crystal & space group & theory & result \\
\hline
AgRbCsP & P21/m & r2SCAN+rVV10 & average partial charge on cesium by Bader partitioning 0.69 e; average partial charge on rubidium by Bader partitioning 0.73 e; average partial charge on silver by Bader partitioning -0.20 e; average partial charge on phosphorus by Bader partitioning -1.23 e \\
Ce2UN4 & Pbam & r2SCAN meta-GGA & average partial charge on cerium by Bader partitioning 1.90 e; average partial charge on uranium by Bader partitioning 2.46 e; average partial charge on nitrogen by Bader partitioning -1.57 e \\
Os2OF8 & C2/m & r2SCAN+rVV10 & average partial charge on osmium by Bader partitioning 2.65 e; average partial charge on oxygen by Bader partitioning -0.83 e; average partial charge on fluorine by Bader partitioning -0.56 e \\
PdCrP & P-62m & r2SCAN meta-GGA & average partial charge on chromium by Bader partitioning 1.05 e; average partial charge on palladium by Bader partitioning -0.33 e; average partial charge on phosphorus by Bader partitioning -0.72 e \\
Al2Te5 & C2/m & r2SCAN+rVV10 & average partial charge on aluminum by Bader partitioning 1.96 e; average partial charge on tellurium by Bader partitioning -0.79 e \\
PtSrSb2 & P21/m & r2SCAN+rVV10 & average partial charge on strontium by Bader partitioning 1.44 e; average partial charge on platinum by Bader partitioning -1.13 e; average partial charge on antimony by Bader partitioning -0.15 e \\
CaLa2MgO & P4/mmm & r2SCAN+rVV10 & average partial charge on calcium by Bader partitioning 1.18 e; average partial charge on lanthanum by Bader partitioning 0.73 e; average partial charge on magnesium by Bader partitioning -1.13 e; average partial charge on oxygen by Bader partitioning -1.50 e \\
K2GeSi3O9 & P63/m & r2SCAN meta-GGA & average partial charge on potassium by Bader partitioning 0.88 e; average partial charge on germanium by Bader partitioning 2.69 e; average partial charge on silicon by Bader partitioning 3.33 e; average partial charge on oxygen by Bader partitioning -1.60 e \\
MnSrF4 & I41/a & r2SCAN+U & average partial charge on strontium by Bader partitioning 1.73 e; average partial charge on manganese by Bader partitioning 1.64 e; average partial charge on fluorine by Bader partitioning -0.84 e \\
Sr3Mn2MoO9 & P-3m1 & r2SCAN+U & average partial charge on strontium by Bader partitioning 1.64 e; average partial charge on manganese by Bader partitioning 1.81 e; average partial charge on molybdenum by Bader partitioning 2.89 e; average partial charge on oxygen by Bader partitioning -1.27 e \\
LuICl2 & C2/m & r2SCAN+rVV10 & average partial charge on lutetium by Bader partitioning 2.07 e; average partial charge on iodine by Bader partitioning -0.62 e; average partial charge on chlorine by Bader partitioning -0.72 e \\
Ga2InMg8 & P-1 & r2SCAN meta-GGA & average partial charge on magnesium by Bader partitioning 1.04 e; average partial charge on indium by Bader partitioning -2.62 e; average partial charge on gallium by Bader partitioning -2.86 e \\
GaK2As2 & P21/c & r2SCAN+rVV10 & average partial charge on potassium by Bader partitioning 0.78 e; average partial charge on gallium by Bader partitioning 0.42 e; average partial charge on arsenic by Bader partitioning -0.99 e \\
CoCO3 & R-3c & r2SCAN+U & average partial charge on cobalt by Bader partitioning 1.49 e; average partial charge on carbon by Bader partitioning 2.38 e; average partial charge on oxygen by Bader partitioning -1.29 e \\
C32H24N2O14Rh2 & P-1 & r2SCAN+rVV10 & average partial charge on nitrogen by Bader partitioning -1.27 e; average partial charge on hydrogen by Bader partitioning 0.08 e; average partial charge on rhodium by Bader partitioning 1.10 e; average partial charge on carbon by Bader partitioning 0.25 e; average partial charge on oxygen by Bader partitioning -0.68 e \\
AgSr2Si & P21/m & r2SCAN meta-GGA & average partial charge on strontium by Bader partitioning 1.32 e; average partial charge on silver by Bader partitioning -1.10 e; average partial charge on silicon by Bader partitioning -1.53 e \\
HfInAgTe3 & Cmcm & r2SCAN+rVV10 & average partial charge on silver by Bader partitioning 0.00 e; average partial charge on indium by Bader partitioning 0.59 e; average partial charge on hafnium by Bader partitioning 1.83 e; average partial charge on tellurium by Bader partitioning -0.80 e \\
TaPd3Au4 & C2/m & r2SCAN meta-GGA & average partial charge on tantalum by Bader partitioning 1.67 e; average partial charge on palladium by Bader partitioning -0.18 e; average partial charge on gold by Bader partitioning -0.28 e \\
PtNi4La2Ge3 & P-4m2 & r2SCAN meta-GGA & average partial charge on lanthanum by Bader partitioning 1.58 e; average partial charge on nickel by Bader partitioning -0.30 e; average partial charge on platinum by Bader partitioning -0.94 e; average partial charge on germanium by Bader partitioning -0.34 e \\
AgS2O7 & P-1 & r2SCAN meta-GGA & average partial charge on silver by Bader partitioning 1.22 e; average partial charge on sulfur by Bader partitioning 3.98 e; average partial charge on oxygen by Bader partitioning -1.31 e \\
LaGeSb & Cmcm & r2SCAN+rVV10 & average partial charge on lanthanum by Bader partitioning 1.48 e; average partial charge on germanium by Bader partitioning -0.93 e; average partial charge on antimony by Bader partitioning -0.55 e \\
CeBaO3 & Imma & r2SCAN meta-GGA & average partial charge on barium by Bader partitioning 1.57 e; average partial charge on cerium by Bader partitioning 2.32 e; average partial charge on oxygen by Bader partitioning -1.30 e \\
PaP2 & P4/nmm & r2SCAN meta-GGA & average partial charge on protactinium by Bader partitioning 1.92 e; average partial charge on phosphorus by Bader partitioning -0.96 e \\
Ga2Au2HfLa & P-6m2 & r2SCAN meta-GGA & average partial charge on lanthanum by Bader partitioning 1.57 e; average partial charge on hafnium by Bader partitioning 1.68 e; average partial charge on gold by Bader partitioning -1.42 e; average partial charge on gallium by Bader partitioning -0.21 e \\
InHo3S6 & Pnnm & r2SCAN meta-GGA & average partial charge on holmium by Bader partitioning 1.97 e; average partial charge on indium by Bader partitioning 1.44 e; average partial charge on sulfur by Bader partitioning -1.23 e \\
Bi2Ir & Pnnm & r2SCAN+rVV10 & average partial charge on iridium by Bader partitioning -0.80 e; average partial charge on bismuth by Bader partitioning 0.40 e \\
CrRuIr4 & C2/m & r2SCAN meta-GGA & average partial charge on chromium by Bader partitioning 1.08 e; average partial charge on ruthenium by Bader partitioning 0.20 e; average partial charge on iridium by Bader partitioning -0.32 e \\
Al2Nb3TiC2 & P3m1 & r2SCAN meta-GGA & average partial charge on titanium by Bader partitioning 1.45 e; average partial charge on niobium by Bader partitioning 1.05 e; average partial charge on aluminum by Bader partitioning -0.41 e; average partial charge on carbon by Bader partitioning -1.88 e \\
La2O2S & P63/mmc & r2SCAN meta-GGA & average partial charge on lanthanum by Bader partitioning 2.05 e; average partial charge on oxygen by Bader partitioning -1.37 e; average partial charge on sulfur by Bader partitioning -1.36 e \\
TaTiY2Si2 & P-4m2 & r2SCAN meta-GGA & average partial charge on yttrium by Bader partitioning 1.53 e; average partial charge on titanium by Bader partitioning 1.07 e; average partial charge on tantalum by Bader partitioning 0.05 e; average partial charge on silicon by Bader partitioning -2.09 e \\
SnNaCsF6 & Pbcn & r2SCAN meta-GGA & average partial charge on cesium by Bader partitioning 0.94 e; average partial charge on sodium by Bader partitioning 0.91 e; average partial charge on tin by Bader partitioning 2.83 e; average partial charge on fluorine by Bader partitioning -0.78 e \\
SrRhSn5 & P4/mmm & r2SCAN meta-GGA & average partial charge on strontium by Bader partitioning 1.31 e; average partial charge on rhodium by Bader partitioning -0.85 e; average partial charge on tin by Bader partitioning -0.09 e \\